## MgMn4Be10As10 in C2/m, monoclinic
MS2 results
density: 4.70 g/cm3

## BaSeO3 in R3c, rhombohedral
DFT-r2SCAN results
density: 5.37 g/cm3
atomisation energy per atom: 4.60 eV atom⁻¹

## Ca2Cu3O4Cl2 in I4/mmm, tetragonal
r²SCAN+U results
density: 3.87 g/cm3
decomposition energy (negative if stable): 35 meV per atom

## CdZnGe2As4 in I-4, tetragonal
r²SCAN+rVV10 results
density: 5.48 g/cm3
decomposition energy (negative if stable): 10 meV per atom
atomisation energy per atom: 3.09 eV atom⁻¹

## CaCo2Sb2O8 in Cmc21, orthorhombic
r²SCAN+U results
density: 5.31 g/cm3
decomposition energy (negative if stable): 90 meV per atom

## Ca2Hf7O16 in R-3
DFT-r2SCAN results
density: 8.64 g/cm3
atomisation energy per atom: 7.51 eV atom⁻¹
measured: density 8.346 g/cm³ (powder)

## NiPdSi in P-62m
DFT-r2SCAN results
density: 8.60 g/cm3
decomposition energy (negative if stable): 41 meV per atom
atomisation energy per atom: 5.08 eV atom⁻¹
Fermi-level density of states: 0.23 per eV per atom

## MgZn2-type KAu2
DFT-r2SCAN results
density: 10.51 g/cm3
decomposition energy (negative if stable): -1 meV per atom
atomisation energy per atom: 2.90 eV atom⁻¹
Fermi-level density of states: 0.23 per eV per atom

## cubic V3Si
DFT-r2SCAN results
density: 5.87 g/cm3
decomposition energy (negative if stable): -38 meV per atom
atomisation energy per atom: 5.18 eV atom⁻¹
Fermi-level density of states: 1.21 per eV per atom
measured: density 5.67 g/cm³ (A15, fast-neutron irradiated, hydrostatic weighing)

## B20 RhGe
DFT-r2SCAN results
density: 9.87 g/cm3
decomposition energy (negative if stable): 66 meV per atom
atomisation energy per atom: 5.15 eV atom⁻¹
Fermi-level density of states: 0.15 per eV per atom
measured: RhGe (orthorhombic, Pnma): density 9.7 g/cm³

## BaHgGeTe4 in Ama2, orthorhombic
DFT-r2SCAN results
density: 5.80 g/cm3
decomposition energy (negative if stable): 7 meV per atom
atomisation energy per atom: 2.92 eV atom⁻¹

## Hg6GeTe4S4 in F-43m, cubic
r²SCAN+rVV10 results
density: 7.27 g/cm3
decomposition energy (negative if stable): 70 meV per atom
atomisation energy per atom: 2.22 eV atom⁻¹

## Ba5Zr2Ti2WN10 in P4
r²SCAN+rVV10 results
density: 6.38 g/cm3
decomposition energy (negative if stable): 106 meV per atom
atomisation energy per atom: 5.88 eV atom⁻¹
Fermi-level density of states: 0.38 per eV per atom

## GaSi2As in R3m, rhombohedral
DFT-r2SCAN results
density: 3.90 g/cm3
decomposition energy (negative if stable): 31 meV per atom

## Po3Se4 in C2/c
r²SCAN+rVV10 results
density: 7.73 g/cm3
Fermi-level density of states: 0.40 per eV per atom

## ordered InSe0.25S0.75 in R3m, rhombohedral
r²SCAN+rVV10 results
density: 4.85 g/cm3
decomposition energy (negative if stable): 12 meV per atom
atomisation energy per atom: 3.48 eV atom⁻¹

## Ti8C5 in R-3m
DFT-r2SCAN results
density: 4.58 g/cm3
decomposition energy (negative if stable): 21 meV per atom
atomisation energy per atom: 6.66 eV atom⁻¹
Fermi-level density of states: 0.34 per eV per atom

## Zr8N7 in Fm-3m, cubic
DFT-r2SCAN results
density: 7.11 g/cm3
decomposition energy (negative if stable): 12 meV per atom
atomisation energy per atom: 7.09 eV atom⁻¹
Fermi-level density of states: 0.44 per eV per atom

## Mg31ZnO32 in Pm-3m
DFT-r2SCAN results
density: 3.71 g/cm3
decomposition energy (negative if stable): 3 meV per atom
atomisation energy per atom: 5.20 eV atom⁻¹

## Cs4Hg3Zn3Si2Se12 in C2/c, monoclinic
DFT-r2SCAN results
density: 5.23 g/cm3
decomposition energy (negative if stable): 21 meV per atom
atomisation energy per atom: 2.86 eV atom⁻¹

## Pd2Pb4Bi5 in I4/mmm, tetragonal
optB86b-vdW results
density: 11.44 g/cm3
decomposition energy (negative if stable): 28 meV per atom
Fermi-level density of states: 0.45 per eV per atom

## Re3CN in P63mc, hexagonal
DFT-r2SCAN results
density: 17.40 g/cm3
decomposition energy (negative if stable): 65 meV per atom
atomisation energy per atom: 7.02 eV atom⁻¹
Fermi-level density of states: 0.45 per eV per atom

## Re14RuOs in Amm2
DFT-r2SCAN results
density: 20.64 g/cm3
decomposition energy (negative if stable): -4 meV per atom
atomisation energy per atom: 7.54 eV atom⁻¹
Fermi-level density of states: 0.72 per eV per atom

## K6O in P-3m1, trigonal
DFT-r2SCAN results
density: 1.22 g/cm3
decomposition energy (negative if stable): 103 meV per atom
atomisation energy per atom: 1.54 eV atom⁻¹
Fermi-level density of states: 0.48 per eV per atom